trigonal MoW2S6 [P3m1], +1.5% biaxial strain in the (0001) plane; PET-MAD-S 1.6+D3(BJ) (machine-learned potential) (remark: without LO-TO splitting); highest phonon wavenumber at q = 0 (without LO–TO splitting) 435 cm⁻¹